First-principles data

| compound | symmetry | functional | remark | energy of mixing from MgCd3SeTe3 and MgHg3SeTe3 in the Cm structure [meV/atom] |
|---|---|---|---|---|
| ordered Mg₀.₂₅Cd₀.₅Hg₀.₂₅Se₀.₂₅Te₀.₇₅ | P1, #1 | HSE06 | doubtful: it includes the strain energy of another functional's geometry | -1.733 |